Task: estimate the r2SCAN with semicore states result for an O atom (bonded to 1 In and 3 Ga at 1.87 to 2.21 Å) in am-InGaZnO4 (defect-free, quenched sample 4) (remark: such values missed their lab check; a learned potential made the glass).
Answer: quadrupole coupling C_Q of ¹⁷O 2.05 MHz

Task: estimate the HSE06 ΔSCF on r2SCAN+rVV10 geometries result for a C atom (in a molecule with no bond to the surface; bonded to H, 2 C and Hf; one of 5 alike) of intact adsorbed HfCp(NMe2)3 on amorphous SiO2 surface at a coverage of 4.1 OH per nm² (coverage 0.69 per nm²) (remark: not checked against measurements; one small patch, and a learned potential made the glass; the surface is metastable, as it has a lower form; at best metastable, as a reacted form is lower).
Answer: core-level C 1s binding-energy shift (relative to C bonded to H, 2 C and Hf in gaseous HfCp(NMe2)3) 0.65 eV